{"compound": "Ir₂La", "space_group": "No. 227", "method": "derived from r2SCAN and from the RPA on formation and cohesion (on PBEsol's orbitals)", "excess of the RPA's formation energy over the functional's [eV per atom]": 0.12}
{"compound": "O'3-NaNiO2", "space_group": "C2/m", "method": "r2SCANh", "band gap by r2SCANh [eV]": 1.58, "excess of the least direct gap over the band gap by r2SCANh [eV]": 0.31}